AlP in I-4m2, tetragonal, lead on the aluminum site (Pb_Al), under -2% of biaxial strain in the (001) plane, 1 in 16 by PBEsol (remark: doubtful: the moment doesn't fit the electron count, so bands are partly filled on this k-mesh) -> theoretical widest gap in the density of states around EF 1.037 eV, theoretical energy of the lowest unoccupied state relative to the highest occupied state 0.000 eV; vs measured: undoped AlP (zincblende, F-43m): band gap 2.52 eV (300 K, indirect)